DFT results

## initially bare 4H-SiC(11-20), after adsorbing 29.8 F per nm², removal of one surface atom as SiF4(g), 1.07 nm² cell
RPBE//r²SCAN+rVV10 results
remark: not checked against measurements; a rebuilt layer, which a real surface needn't reach; an upper bound
removal energy at the easiest site found, with any ligands taken from the surface: -2.58 eV

## diamond(111), with one H on each top C atom, after adsorbing 2.3 O per nm², removal of one surface atom as CO2(g), A = 0.88 nm² per surface cell
r²SCAN+rVV10 results
remark: not checked against measurements; an upper bound
removal energy at the easiest site found, with any ligands taken from the surface: 3.49 eV